Formula, Space group, Case, Theory, Remark, Result
4H-SiC, P63mc, "As on Si's site next to interstitial H, 4H polytype, charge +1, spin 1/2, on the quasi-cubic site of Si, about Cs symmetry", PBEsol on HSE06 geometries, this charge is never the stable one, total spin population on the As atoms 0.32 electrons; total spin population on the C atoms 0.39 electrons; total spin population on the H atoms 0.11 electrons; total spin population on the Si atoms 0.18 electrons
polar orthorhombic (Pca21) ZrO₂ with Sc on 6.25% of the cation sites and compensating vacancies on 1.56% of the O sites, -, "(001) film at -1% biaxial strain, one quasi-random Zr30Sc2O63 cell", r2SCAN+rVV10, not checked against measurements, calculated Eg (counting any defect levels) 3.79 eV
gaseous (3-aminopropyl)triethoxysilane (APTES), -, "Si atom (bonded to 3 O and C), isolated molecule", r2SCAN ΔSCF on r2SCAN+rVV10 geometries, -, "Si 2p3/2 binding energy (referenced to the vacuum level, calibrated to one measured line) 106.84 eV; Si 2p3/2 CLS relative to Si coordinated to 4 H in an isolated SiH₄ molecule -0.26 eV; initial-state term of ΔEB(Si 2p3/2) relative to Si attached to 4 H in SiH₄ gas 0.17 eV; final-state contribution to the Si 2p3/2 core-level shift relative to Si bonded to 4 H in gas-phase SiH₄ -0.43 eV"
zirconium trialuminide, "Pm3̄m, No. 221", "vacancy-mediated Zr self-diffusion jump, 4.09 Å jump with fractional vector 1, 0, 0", r2SCAN + a wind-force scattering model, this method missed its lab check; may depend on the cell's size; another atom leaves its site on the way; its sign is often wrong in transition metals, "K (= Z*w·ρ, j ∥ jump direction, negative along the electron flow) -426 μΩ-cm"
β-Si3N4(0001) with 6.0 NH2 and 6.0 NH per nm², -, "gain peak (mostly the scissor of NH2 bonded to two Si) in the infrared difference spectrum (after less before, reacting groups only, field normal to the surface, 20 cm-1 line width) of the step N-H* + MoF6 → N-MoF5* + HF, 1.5 nm² cell", r2SCAN+rVV10, not checked against measurements; the product may have lower forms, height-matched single-line IR intensity gained per simulation cell 22 km/mol
reaction of TaF₅ with CH₃OH to form Ta(CH₃O)F₄ and HF in the gas phase, -, -, ωB97X-D3(BJ), -, "ΔSr(T = 298 K, P = 1 bar) -4.3 J/(mol K); zero-point energy correction to the reaction enthalpy -6.0 kJ/mol"
gas-phase reaction Ir(thd)(cod) + H2 → IrH(cod) + Hthd, -, "cod: 1,5-cyclooctadiene, thd: 2,2,6,6-tetramethyl-3,5-heptanedionato", ωB97M(2)//ωB97M-V, not checked against measurements; the saddle lies below the separated products; oxidative addition wasn't searched, one-step activation enthalpy at 298 K relative to the separated reactants 122.3 kJ/mol
dissociative ionization of gaseous As(OH) to As + OH⁺ + 2 e⁻ by electron impact, -, -, PBE0-D3(BJ)//ωB97X-D3(BJ), not checked against measurements, "Eth (thermochemical, 0 K) 16.15 eV"
gaseous Sn(NMe2)2, -, name: bis(dimethylamido)tin, r2SCAN-D4//ωB97X-D3(BJ), not checked against measurements, vertical IE 7.04 eV; first adiabatic ionization energy 6.89 eV; vertical EA 0.16 eV; EA_adiab 0.55 eV; vertical electron detachment energy of the anion 0.80 eV
CH₃OH* → CH₂OH* + H* on Ir(211), -, -, rev-vdW-DF2, not checked against measurements, ΔE_rxn (species adsorbed separately) -0.79 eV
polar orthorhombic (Pca21) HfO₂ with Gd on 6.25% of the cation sites and Nb on 6.25% of the cation sites, -, "stress-free, one quasi-random Hf28Gd2Nb2O64 cell, uniform polarization reversal with the polar and spacer layers swapping roles", DFT-PBEsol, the same calculation in r2SCAN+rVV10 missed its lab check; another path to the same state is lower; real films switch at far lower fields, "intrinsic coercive field from max. dE/dP along the path, forward switching 13.8 MV/cm; intrinsic coercive field from the maximum slope of the switching path, backward 14.3 MV/cm"
SiHI₂* dissociation to SiI₂* + H* on Si-terminated IrSi(011) (cell axes ordered b < a < c), -, -, harmonic transition-state theory on rev-vdW-DF2, this method missed its lab check on barriers, "lg(k_fwd/s⁻¹) at 200 °C 8.4; lg(k_fwd/s⁻¹) at 300 °C 9.2; lg(k_fwd/s⁻¹) at 400 °C 9.8; log10(k_rev/s⁻¹) at 300 °C, per site at unit coverages 6.2"
an isolated pair of neutral Mg and Pt atoms, -, "lowest electronic state found, head-on collision, by centre-of-mass energy", scalar-relativistic LDA, "not checked against measurements; lacks spin-orbit coupling, which matters here", internuclear separation at closest approach for E = 1 eV 1.712 Å; internuclear separation at closest approach for E = 3 eV 1.637 Å; internuclear separation at closest approach for E = 10 eV 1.476 Å; internuclear separation at closest approach for E = 30 eV 1.270 Å; internuclear separation at closest approach for E = 100 eV 1.015 Å
pristine Ru(0001) compared to a-HfO₂ with a surface OH density of 6.7 per nm², -, "initial uptake of tetrakis(dimethylamido)hafnium after the inhibitor trimethylamine (100 Pa; a layer with a one-molecule gap in each cell wherever it stays), precursor at 10 Pa", transition-state theory on rev-vdW-DF2//r2SCAN+rVV10 (no better than guessing on published processes), "this method missed its lab check on sticking probabilities; first steps on ideal surfaces, not a film's selectivity; one patch of a glass that a learned potential made; this approach missed its lab check on selectivity; uptake on Ru(0001) may be too high", log10 of the ratio of the uptake rate on Ru(0001) to that on HfO₂ at 150 °C -8.4; log10 of the ratio of the uptake rate on Ru(0001) to that on HfO₂ at 250 °C -8.8; log10 of the ratio of the uptake rate on Ru(0001) to that on HfO₂ at 350 °C -8.9
indium gallium zinc oxide, "P2/m, No. 10", "Zn(Ga), with its cations ordered, net spin 2 μB at charge +1 and 1 μB at charge 0, in a metastable form at charge +1", HSE06 + one-dimensional multiphonon theory, "from an extrapolated curve; near or past the s-wave limit, so it only shows fast capture; such values missed their lab check badly, and real capture can be far faster", "direct multiphonon hole capture cross-section at 300 K, charge state 0 6.5e-17 cm²; direct multiphonon hole capture cross-section at 150 K, charge state 0 2.7e-18 cm²; direct multiphonon hole capture cross-section at 450 K, charge state 0 2.3e-16 cm²; hole capture coefficient Cp at 300 K by direct multiphonon capture, initial charge state 0 5.3e-10 cm³/s; Ea(σp) near 300 K, q = 0 before capture 0.10 eV"
a-InGaZnO (In:Ga:Zn = 2:1:1), -, "O atom (bonded to 2 In, 1 Ga and 1 Zn; 3.46 Å from the defect) at an O vacancy holding one H (charge +1; as H on metal; the missing O was bonded to 3 In and 1 Zn; nearest metals In at 1.9 Å, In at 2.2 Å, In at 2.3 Å, Ga at 3.5 Å and Zn at 3.5 Å)", LAK on r2SCAN geometries, such values missed their lab check; a learned potential made the glass; includes a lasting rearrangement of the glass, C_Q (e²qQ/h) of ¹⁷O 1.33 MHz
"methyl-terminated amorphous SiO₂ with residual OH (2.8 Si-CH₃ and 1.4 OH per nm²), a model of SiOCH", -, "reaction [C4H7O2]* + Ru(EtCp)2 → EtCp* + [C4H7O2]Ru(EtCp) (Ru(EtCp)2 = bis(ethylcyclopentadienyl)ruthenium) at a full inhibitor layer of butanoic acid (bound by nPrCOOH + OH* → C4H7O2* + H2O; 0.7 per nm²), 1.45 nm² cell, gas at 10 Pa", transition-state theory on ωB97M-V//r2SCAN+rVV10, "not checked against measurements; a higher saddle may lie on the way; from a constrained structure, not a true saddle; one patch of a glass that a learned potential made; the slab may have a lower form; with estimated vibrations", "log10(r_net / s⁻¹) per site at 150 °C, competing reactions neglected -31.8; log10(r_net / s⁻¹) per site at 250 °C, competing reactions neglected -25.2; log10(r_net / s⁻¹) per site at 350 °C, competing reactions neglected -21.1"
monoclinic HfO2, P21/c, "interstitial F next to interstitial H, charge +1, spin 1/2, about C1 symmetry, nucleus: Hf with 7 O at 2.07 to 2.20 Å, 2.17 Å from the atom with the most spin", DD-PBE0 on HSE06 geometries, -, spin-up minus spin-down electron count in the atom's Voronoi cell -0.015 electrons
"La,Ti-codoped polar orthorhombic (Pca2_1) Hf₀.₅Zr₀.₅O₂ with La on 6.25% and Ti on 3.12% of the cation sites and compensating vacancies on 1.56% of the O sites", -, "stress-free, one quasi-random Zr15Hf14La2TiO63 cell", r2SCAN+rVV10, -, effective CN of La 6.6; average bond length of La 2.388 Å; effective CN of Hf 6.6; average bond length of Hf 2.126 Å; effective CN of Zr 6.6; average bond length of Zr 2.146 Å
c-elemental silicon, -, "Fᵢ, charge -1, no free-carrier scattering", r2SCAN + T-matrix and Boltzmann transport, this method missed its lab check on dopants that give free carriers, defect density required to reduce the lattice thermal conductivity by 10% at 300 K 9.9e+18 per cm³; defect density required to reduce the lattice thermal conductivity by 50% at 300 K 2.7e+20 per cm³
"ZnO:Se (P63mc, [Se] = 2.6×10²¹ cm⁻³, 6.25% of O sites)", -, "periodic array of neutral dopants, at the undoped r2SCAN lattice, no spin-orbit coupling", LAK on r2SCAN geometries, not checked against measurements; the valence band edge is ill-defined, calculated mean energy of the second-lowest impurity band in the gap (above the valence band edge) 0.33 eV; calculated bottom of the second-lowest impurity band in the gap (above the valence band edge) -0.060 eV; calculated top of the second-lowest impurity band in the gap (above the valence band edge) 0.64 eV; filling of the second-lowest impurity band in the gap 100 %; share on Se of the second-lowest impurity band in the gap 30 %; share on Se's neighbors of the second-lowest impurity band in the gap 26 %
GaN, P63mc, "wurtzite structure, under a constant hydrostatic tension of 2 GPa, in tension along [0001], other stresses relaxed, stress and strain counted from the hydrostatic state", DFT-r2SCAN, -, volume change at 1% tensile strain 0.6 %; volume change at 2.5% tensile strain 1.7 %; volume change at 5% tensile strain 3.4 %; volume change at 7.5% tensile strain 5.4 %; volume change at 10% tensile strain 7.5 %; volume change at 12.5% tensile strain 9.9 %
SiCl₄ on θ-TaN(0001) with a full NH layer in place of the next N layer, -, "coverage 1.12 per nm², intact", r2SCAN+rVV10, an idealized termination, slab deformation energy 0.00 eV; E_def(adsorbate) 0.00 eV; interaction energy of adsorbate and substrate frozen in their adsorbed geometries -0.42 eV; Ec^nl contribution to E_ads -0.33 eV; adsorption-induced change in zero-point energy 0.01 eV; harmonic wavenumber of the highest-frequency adsorbate mode 616 cm^-1
SiMeCl3 adsorbed on bare anatase TiO2(101), -, "coverage 0.86 per nm², reacted: split into SiCH3Cl2 (on O and Ti) and Cl (on Ti), 1 Si-Cl bond opened", HSE06-D3//r2SCAN+rVV10, not checked against measurements; other products may be lower, "adsorption energy with surface reaction, referenced to the gas-phase molecule (exothermic negative) -1.92 eV"